First-principles data

| Compound | System | Theory | Remark | (+1/-1) charge transition level above the Ge VBM [eV] | Trap level depth E_c − E_t for the +1/-1 transition, relative to E_c of germanium [eV] | +1/-1 CTL referenced to the VBM of amorphous GeO₂ [eV] | E_CBM(a-GeO₂) − ε(+1/-1) [eV] |
|---|---|---|---|---|---|---|---|
| H_i close to the Ge(001)–GeO₂ boundary | 0.3 Å from interface 2 in a-GeO₂, bonded to 1 O for q = +1 and to 1 O for q = -1 | DFT-HSE06 | one site in one model; includes a wider rearrangement of the stack; the H stays a proton, with its electrons on the stack's own atoms; this method missed its lab check | 0.66 | 0.01 | 3.84 | 1.35 |